unsupported slab model of β-Ga2O3(-201) built from 6 cation layers of the C2/m crystal, indexed on a 12.2 × 3.0 × 5.8 Å cell, in-plane lattice relaxed, with areas as cut, bare by r²SCAN+rVV10 (remark: not checked against measurements; the k-mesh can miss a band edge) → E_vac − E_CBM(bulk) averaged over both faces 5.35 eV